Calculated properties

HfNTi3 (space group C2/m, no. 12), (31-2) slab by DFT (r2SCAN) => adsorption energy of intact H2O (r²SCAN) -0.96 eV